First-principles data

| crystal | space group | functional | result |
|---|---|---|---|
| tetragonal Sn4PtRh3La2 | P-4m2 | DFT-r2SCAN | interband ε2 (3 eV) 8.2; interband ε2 (5 eV) 7.5 |
| rhombohedral Zn8RhMg3 | R3m | DFT-r2SCAN | interband ε2 (0.5 eV) 49; interband ε2 (0.75 eV) 47; interband ε2 (1 eV) 50; interband ε2 (1.25 eV) 40; interband ε2 (1.5 eV) 42; interband ε2 (2 eV) 38 |
| tetragonal Sn2AuRh2 | P4/mbm | DFT-r2SCAN | interband ε2 (3 eV) 13; interband ε2 (5 eV) 11 |
| tetragonal IrZrLa | P4/nmm | DFT-r2SCAN | interband ε2 (0.5 eV) 41; interband ε2 (0.75 eV) 21; interband ε2 (1 eV) 14; interband ε2 (1.25 eV) 16; interband ε2 (1.5 eV) 21; interband ε2 (2 eV) 14 |
| La2Pd3AgSb4 | P-4m2 | DFT-r2SCAN | interband ε2 (3 eV) 11; interband ε2 (5 eV) 8.0 |
| YPd7Bi2 | I4/mmm | DFT-r2SCAN | interband ε2 (3 eV) 13; interband ε2 (5 eV) 6.8 |
| tetragonal Cr2ThGe2 | I4/mmm | DFT-r2SCAN | interband ε2 (0.5 eV) 11; interband ε2 (0.75 eV) 7.0; interband ε2 (1 eV) 16; interband ε2 (1.25 eV) 18; interband ε2 (1.5 eV) 16; interband ε2 (2 eV) 23 |
| tetragonal NiFe2MnN | P4/mmm | DFT-r2SCAN | interband ε2 (0.5 eV) 39; interband ε2 (0.75 eV) 30; interband ε2 (1 eV) 27; interband ε2 (1.25 eV) 23; interband ε2 (1.5 eV) 18; interband ε2 (2 eV) 14 |
| monoclinic Co2Ti5 | C2/c | DFT-r2SCAN | interband ε2 (3 eV) 24; interband ε2 (5 eV) 8.3 |
| tetragonal Pd2Zr3 | P4/mbm | DFT-r2SCAN | interband ε2 (3 eV) 10; interband ε2 (5 eV) 8.3 |
| cubic Pd6Bi4O19 | I23 | DFT-r2SCAN | interband ε2 (0.5 eV) 6.4; interband ε2 (0.75 eV) 5.9; interband ε2 (1 eV) 5.6; interband ε2 (1.25 eV) 2.7; interband ε2 (1.5 eV) 1.6; interband ε2 (2 eV) 4.8 |
| BaMg2PtGa | I4mm | DFT-r2SCAN | interband ε2 (3 eV) 8.2; interband ε2 (5 eV) 4.9 |
| DyCu3Ga2 | P6/mmm | DFT-r2SCAN | interband ε2 (3 eV) 12; interband ε2 (5 eV) 7.6 |
| tetragonal AuIr3Sr2Ge4 | P-4m2 | DFT-r2SCAN | interband ε2 (3 eV) 8.0; interband ε2 (5 eV) 6.1 |
| La2Cu3Si3 | Amm2 | DFT-r2SCAN | interband ε2 (3 eV) 13; interband ε2 (5 eV) 8.3 |
| monoclinic Co4Nd2Ba2O11 | P2/m | r2SCAN+U | interband ε2 (0.5 eV) 3.0; interband ε2 (0.75 eV) 3.5; interband ε2 (1 eV) 3.6; interband ε2 (1.25 eV) 2.3; interband ε2 (1.5 eV) 3.6; interband ε2 (2 eV) 3.7 |